First-principles data

1. Ba2CoZnO2S2 [P3m1], +1.2% biaxial strain in the (0001) plane: hybrid DFT (HSE06) theoretical band gap 2.79 eV
2. C₃₀H₃₆Br₂N₂O₄ [P1̄, no. 2]: vdW-DF2 theoretical band gap 1.81 eV